At the r2SCAN+rVV10 level, an isolated Al adatom at the B-type step (triangular microfacet) on Ru(0001) (remark: this method missed its lab check on barriers; the slab's magnetism may be an artefact) shows an Ea for hopping on the upper terrace of 0.215 eV, an Ed for hopping along the lower side of the step edge of 0.296 eV and an ESB for a descending hop (descent transition state relative to terrace transition state) of 0.584 eV. At the RPBE on rescaled PBEsol geometries level, an atomic H adsorbate on the (100)-oriented surface of cubic TiN (titanium mononitride) (Fm-3m) (unreconstructed, with the step along [010], on the vicinal (501) surface with terraces 10.5 Å wide, one H per 8.4 Å of step, with H at the step, bonded to 1 Ti of the step's foot and 1 Ti of the step's edge) (remark: not checked against measurements; a single point with large forces left, so relaxing it would change the energy) shows an E − E(most stable terrace site) of -0.90 eV. According to binary-encounter-Bethe (BEB) theory on G0W0 levels//ωB97X-D3(BJ), gaseous SiI4 (name: silicon tetraiodide) (remark: not checked against measurements) has a total electron impact ionisation cross-section at 10 eV of 0.200 Å², a total electron impact ionisation cross-section at 12 eV of 2.86 Å², a total electron impact ionisation cross-section at 15 eV of 7.84 Å², a total electron impact ionisation cross-section at 20 eV of 14.4 Å², a total electron impact ionisation cross-section at 30 eV of 21.6 Å² and a total electron impact ionisation cross-section at 50 eV of 25.2 Å². At the r2SCAN ΔSCF level, the nearest metal to an H on metal at interstitial H (charge -1) in amorphous 1:1:2 indium-gallium-zinc oxide (remark: not checked against measurements; a learned potential made the glass; some sites include a lasting rearrangement of the glass; most sites probably have a lower form) shows a 1σ scatter in ΔEB(Ga 2p) over 9 sites where the atom is Ga of 0.16 eV and a 1σ scatter in ΔEB(Zn 2p) over 22 sites where the atom is Zn of 0.28 eV. According to harmonic transition-state theory on r2SCAN+rVV10//rev-vdW-DF2, *AlFI2 → *AlFI + *I on Ni2Al3(10-11) (Al-terminated) (remark: the same calculation in rev-vdW-DF2 missed its lab check on barriers) has a log10 of the forward rate constant in s⁻¹ at 200 °C of 9.4, a log10 of the forward rate constant in s⁻¹ at 300 °C of 9.9, a log10 of the forward rate constant in s⁻¹ at 400 °C of 10.2, a common logarithm of the rate constant of the back reaction in s⁻¹ per site, at 300 °C and unit coverages of 9.6 and a log₁₀ of the surface reaction probability per collision from the gas phase at 300 °C of 0.0. At the PBEsol on HSE06 geometries level, the S(O)-W(Hf) complex in baddeleyite-type hafnium dioxide (charge -1, spin 3/2, on the O site with 3 Hf at a mean 2.08 Å, about C1 symmetry, nucleus: O with 1 W at 2.08 Å and 3 Hf at 2.08 to 2.19 Å, 2.08 Å from the atom with the most spin) shows a ¹⁷O Fermi contact term of -0.02 MHz, an anisotropic ¹⁷O hyperfine coupling constant b (A∥ = a + 2b) of 1.88 MHz, an electric quadrupole interaction constant eQV_zz/h of O-17 of -1.40 MHz and a site spin magnetisation (Voronoi-cell integration) of 0.119 electrons. At the BEEF-vdW on rev-vdW-DF2 geometries level, an ordered monolayer of the sulfonic acid C12H26O3S (R-SO3H → RSO3* + H*, R = dodecyl, H* on a surface anion) on bare tetragonal SrTiO3(001), TiO2-ended (4.95 molecules per nm², 3 per cell) (remark: this kind of calculation missed its lab check; such changes were mostly too negative) shows a work function change upon coating (vacuum level shift, no band bending) of -0.12 eV. According to DFT-HSE06, a Gd(Nb) center in ζ-niobia (with the pure elements as reservoirs) (remark: a hybrid suits this metal reservoir poorly; the guest's 4f shell is frozen; not checked against measurements) has a formation energy at the VBM for charge state 0 of 2.79 eV.